Simulation summary

According to r2SCAN+SOC, Ti substituting for Zr (13-fold site) in Zr6RuBi2 (P31m) (1 in 18) (remark: doubtful: it includes the strain energy of another functional's geometry) has a substitution energy of 0.65 eV.